DFT results

Task: estimate the r²SCAN+D4 result for rhombohedral Sb2Te2S (R-3m).
Answer: magnetic moment per atom 0.00 μ_B/atom

Task: estimate the r²SCAN+rVV10 result for monoclinic Zr2P4O13S(11-1) surface (C2) (remark: may be polar).
Answer: specific surface energy 1.32 J m⁻²

Q: What does PET-MAD scaled to r²SCAN, in a cluster expansion on structures that the potential relaxed and DFT didn't give for hexagonal Au2Ag3Rb (P6/mmm) (pair: Ag Au)?
A: The disordering temperature T_dis (DFT-scaled MLIP-CE) is 170 K, the complete disordering temperature (MLIP-based cluster expansion, scaled to DFT) is 560 K, the proportion of anti-site defects at 1000 K (MLIP-based CE, DFT-scaled) is 57 % and the E_ord (MLIP-CE, scaled to DFT) is 11 meV per atom.

Q: What does r²SCAN give for monoclinic Rh2W (P2_1/m)?
A: The heat of formation is -0.23 eV/atom.

Q: What does r²SCAN give for rhombohedral SnSc2Te3Se (R3m)?
A: The heat of formation is -1.14 eV/atom.

Task: estimate the r²SCAN result for rhombohedral Co5Ta2Ti3Li3Ge5 (R3m).
Answer: cell volume per atom 13.1 Å^3/atom

Task: estimate the r²SCAN result for InN (Pnma).
Answer: crystallographic density Dx 6.68 g/cc, signed distance to the hull of all other phases (positive above) 42 meV per atom and E_coh 3.64 eV/atom
Measurements on InN (P63mc) find a density of 6.81 g/cm³ (298 K) and a cohesive energy of 3.86 eV per atom (heats of formation).

Task: estimate the r²SCAN result for InHf2C MAX phase.
Answer: cell volume per atom 17.6 Å^3/atom

Task: estimate the Boltzmann equation in r²SCAN result for MgAl2SiF12 (R-3) (temperature: 300).
Answer: avg. lattice thermal conductivity (LTC) at 300 K with the r2SCAN meta-GGA 5.6 W/(m·K), 300 K lattice thermal conductivity (LTC) in the lowest-κ direction from r2SCAN Boltzmann transport calculations 5.16 W/(m·K), ratio of maximum to minimum directional lattice thermal conductivity at 300 K from the Boltzmann transport equation with the r2SCAN functional 1.27, average phonon broadening relative to mode frequency at 300 K from the BTE with the r2SCAN functional 2.02 % and off-diagonal share of the lattice thermal conductivity at 300 K from r2SCAN Boltzmann transport 11.11 %

Q: What does r²SCAN give for D019 Ir3W?
A: The bulk modulus K is 382 GPa.

Q: What does r²SCAN+rVV10 give for orthorhombic Nb2Ti(111) surface (Fmmm)?
A: The work function is 4.03 eV.

Q: What does r²SCAN give for RbAg2Au3 (P6/mmm)?
A: The cell volume per atom is 21.9 Å^3/atom.

Task: estimate the HSE result for hexagonal Mo3HfO8 (P6_3mc).
Answer: calculated smallest direct band-gap energy Eg,dir 2.19 eV

Task: estimate the HSE06 with spin-orbit coupling where it matters, averaged at 300 K, over all directions result for GeTe (P213) (carriers: holes).
Answer: avg. mh* at the HSE06 level 0.17 m₀
Measurements on GeTe (R3m) find a hole mass of 0.3 m_e (2e+20 carriers per cm³, density-of-states).

Q: What does r²SCAN give for rhombohedral HfPbO3 (R3c)?
A: The bulk modulus K is 96 GPa.
Experiment gives HfPbO3 (orthorhombic perovskite, Pbam) a bulk modulus of 142 GPa.

Q: What does perturbation theory (r²SCAN) give for α-SnS (Pnma) (temperature: 300, bands: hse06, carriers: holes, doping: 19)?
A: The high-frequency dielectric constant ε∞ used in the AMSET calculation is 12.4.